## PdMgLa2O6 (#14)
HSE06 hybrid DFT results
calculated min. direct gap: 3.47 eV

## InCu8Sr7O16 (#119)
r2SCAN+U results
bulk modulus B: 118 GPa

## PdNi7Mg24O32 (#221)
r2SCAN+U results
largest atomic magnetic moment: 1.65 Bohr magnetons
saturation magnetisation μ_0M_s: 0.00 T

## LaCo2Ga5 (Immm)
r2SCAN meta-GGA results
calculated electronic band gap: 0.0 eV

## AlPt5Sb (#123)
r2SCAN meta-GGA results
ΔHf: -0.6 eV/atom

## Bi8Cu3Pr4 (#111)
r2SCAN meta-GGA results
bulk modulus B: 62 GPa

## chalcopyrite magnesium silicon arsenide (110)
RPBE results
remark: on (110), N next to Si, H to As
activation barrier Ea for dissociating gaseous NH3 on the surface, calculated with the RPBE functional: 0.21 eV
RPBE activation energy for NH3* dissociation: 1.16 eV
ETS for NH3 dissociation in RPBE: 0.209 eV
RPBE energy of NH3 fragments coadsorbed on neighboring sites: -0.74 eV

## RbCuPdSe5 (P21/m)
r2SCAN meta-GGA results
average volume per atom: 26 Å³/atom

## NiGeF6 (#148)
HSE06 hybrid DFT results
calculated electronic band gap: 6.4 eV

## α-divanadium carbide, Au in dilute solid solution
r2SCAN meta-GGA results
solution energy of Au: 2.97 eV
dissolution energy of gold at saturation: 3.08 eV
volume change per Au solute atom: 4.1 Å³

## β-ZrSi (Cmcm), dilute Os solute
r2SCAN meta-GGA results
solution energy of Os: 0.38 eV
dissolution energy of osmium at saturation: 1.14 eV
volume change per Os solute atom: 7.3 Å³
binding energy Eb of the Os–vacancy pair: -0.46 eV

## MnP-type nickel monosilicide (011) (#62), spin-restricted
r2SCAN meta-GGA results
E_surf: 1.7 J/m^2

## Nb7Ti (#139)
DFT-LDA results
modulus of rigidity (G): 17 GPa
Young's modulus: 50 GPa

## MgMnO5P (#9)
r2SCAN+U results
ρ: 3.62 g/cm3
formation energy with respect to competing phases: 46 meV/atom

## Ta6Ca4O19 (#197)
r2SCAN meta-GGA results
bulk modulus B: 103 GPa

## Cu2Al2Se3S (C2), Cd on Al's site
r2SCAN, against HSE06's band edges results
acceptor transition level relative to the valence band maximum: 0.12 eV
ionization energy of the deepest defect level, measured from the nearer band edge: 0.12 eV